Simulation summary

crystal  space group  system  functional  density of electronic states g(E) within roughly 0.4 eV on either side of the Fermi level [states/eV per atom]
Zr3HfSb2As2  No. 156  neutral vacancy on the zirconium sublattice (site 3 of 3), 32 atoms per supercell  optB86b-vdW  0.454